PBEsol ΔSCF on r²SCAN+rVV10 geometries predicts that a surface Zn atom (bonded to 4 O; 1.2 Å below the adsorbate-free surface's top heavy atom; one of 3 alike) beside reacted SiHCl3 (split into Cl2HSi (on O) and Cl (on Zn)) on ZnO(0001) (wurtzite, hydroxylated, 5.6 bridging OH/nm²) (areal coverage of 0.92 per square nanometer) (remark: its lab check passed, but had no case like this; the slab has an unscreened polarization field; the slab's own field lowers the top's lines by roughly 0.2 eV against the substrate's; its calibration, in a metal, may not carry over; other products may be lower) has a Zn 2p3/2 binding energy (referenced to the vacuum level of the adsorbate-free surface, calibrated to one measured line) of 1024.54 eV.